When a freestanding sheet of copper iodide-V (5 monolayers) is calculated with DFT-LDA, the EA is 2.86 eV. As measured, CuI (F-43m) has an electron affinity of 3 eV.
When FeTi2S4 (C2/m) is calculated with RPBE, the electronic density of states near the Fermi level (within about 0.2 eV) is 0.518 states/eV per atom.
We ran DFT (PBEsol) on LiCuGa$_{2}$S$_{4}$ (I$\bar{4}$2m) and found that its a-axis lattice constant is 5.264 Å and its c lattice constant is 11.04 Å.
When the (10-10) surface of wurtzite AlN (P63mc) (8.1 Å film) is calculated with DFT (PBEsol), the EA is 3.12 eV. In experiments on AlN (wurtzite, P63mc), the electron affinity is 1.9 eV (298 K).
We ran PBE+D2 on a freestanding sheet of VCrO$_{2}$Cl$_{2}$ (remark: doubtful) and found that its WF is 5.27 eV.
When a (110) film of AgGaS2 (about 8 Å thick (on the ordered crystal's own axes)) is calculated with HSE06 hybrid DFT, the computed minimum direct band gap is 2.819 eV.
When Si$_{2}$CGe(11$\bar{2}$0) (P3m1) (3.5 Å thick film) is calculated with DFT-LDA (remark: doubtful: it includes the strain energy of another functional's geometry), the surface energy γ is 0.55 J m⁻².
When a sheet of beta-InSe (P63/mmc) (2 layers) is calculated with PBE+D3(BJ), the E$_{vac}$ − E$_{VBM}$ is 5.66 eV.
We ran DFT (PBEsol) on a neutral K vacancy in KFeSe2 (C2/c) (32-atom cell) (remark: doubtful) and found that its cell spin magnetic moment is 0.097 μB and its highest spin magnetic moment among all atomic sites is 2.554 μB.
When HfTiC (Cmmm) is calculated with r2SCAN meta-GGA, the volume is 14.7 A^3/atom.
When orthorhombic InGaAl10As12 (No. 38) is calculated with HSE06+D3(BJ)-ATM, the computed band gap is 2.02 eV.
We ran DFT-LDA on Sb replacing Te (site 3 of 3) in Mo$_{2}$SeTe$_{3}$ (P3m1) (1 out of 12) (remark: doubtful: it includes the strain energy of another functional's geometry) and found that its energy of substitution is 1.05 eV.